First-principles data

r2SCAN+rVV10 gives bis(ethylcyclopentadienyl)ruthenium adsorbed on a full inhibitor layer of pyrrole (bound by pyrrole → C4H4N* + ½ H2; 3.9 per nm²), less one molecule per cell, on bare TiN(100) (1.78 nm² cell) (remark: not checked against measurements; the adsorbed precursor has a lower state, perhaps behind a barrier; the inhibitors move aside, over an unknown barrier) a molecular adsorption energy, E(surface + molecule) − E(surface) − E(molecule) of -1.13 eV. rev-vdW-DF2//r2SCAN+rVV10 gives bis(tert-butylimido)bis(dimethylamido)molybdenum adsorbed on a full inhibitor layer of acetylacetone (enol) (bound by Hacac + OH* → C5H7O2* + H2O; 3.6 per nm²) on amorphous Al2O3 with 7.2×10¹⁴ OH/cm² (lateral cell area: 1.11 nm²) (remark: not checked against measurements; crowded by its periodic images; one patch of a glass that a learned potential made; the slab has a lower form) a molecular adsorption energy, E(surface + molecule) − E(surface) − E(molecule) of -0.76 eV. optB88-vdW//r2SCAN+rVV10 predicts that tricarbonyl(trimethylenemethane)ruthenium adsorbed on a full inhibitor layer of 1,3-dimethylimidazol-2-ylidene (bound by IMe + H* → C5H9N2*; 0.7 per nm²) on SiOCH, modeled as methylated amorphous SiO2 with 2.8 Si-CH3 and 1.4 OH per nm² (lateral cell area: 1.45 nm²) (remark: not checked against measurements; one patch of a glass that a learned potential made; the slab may have a lower form) has a molecular adsorption energy, E(surface + molecule) − E(surface) − E(molecule) of -0.69 eV. optB88-vdW//r2SCAN+rVV10 gives bis(ethylcyclopentadienyl)ruthenium adsorbed on a full inhibitor layer of trichloro(propyl)silane (bound by Si(nPr)Cl3 → SiC3H7Cl* + 2 Cl*; 1.3 per nm²) on bare Ru(0001) slab (lateral cell area: 1.57 nm²) (remark: not checked against measurements) a molecular adsorption energy, E(surface + molecule) − E(surface) − E(molecule) of -1.48 eV. optB88-vdW//r2SCAN+rVV10 gives tricarbonyl(cycloheptatriene)molybdenum adsorbed on β-Si3N4(0001) with 6.0 OH and 6.0 NH per nm² (1.50 nm² cell) (remark: not checked against measurements; the slab has a lower form) a molecular adsorption energy, E(surface + molecule) − E(surface) − E(molecule) of -0.91 eV. optB88-vdW//r2SCAN+rVV10 gives H2O adsorbed on a full inhibitor layer of (diethylamino)trimethylsilane (bound by SiMe3(NEt2) + H* → SiC3H9* + C4H11N; 2.5 per nm²) on amorphous HfO2 with 6.7×10¹⁴ OH/cm² (lateral cell area: 1.19 nm²) (remark: r2SCAN+rVV10 missed its lab check on layers' densities and losses; one patch of a glass that a learned potential made) a molecular adsorption energy, E(surface + molecule) − E(surface) − E(molecule) of -0.81 eV. optB88-vdW//r2SCAN+rVV10 gives bis(ethylcyclopentadienyl)ruthenium adsorbed on a full inhibitor layer of ethanol (bound by EtOH → C2H5O* + ½ H2; 4.7 per nm²) on bare Cu(111) (1.48 nm² cell) (remark: not checked against measurements) a molecular adsorption energy, E(surface + molecule) − E(surface) − E(molecule) of -0.75 eV. r2SCAN+rVV10 gives MoO2Cl2 adsorbed on a full inhibitor layer of butylphosphonic acid (bound by BuPO3H2 + OH* → PC4H10O3* + H2O; 4.5 per nm²), less one molecule per cell, on hydroxylated monoclinic ZrO2(-111), with 4.5 bridging OH per nm² (1.33 nm² cell) (remark: not checked against measurements; includes a rearrangement of the surface; the reference layer relaxed to a lower form) a molecular adsorption energy, E(surface + molecule) − E(surface) − E(molecule) of -1.02 eV.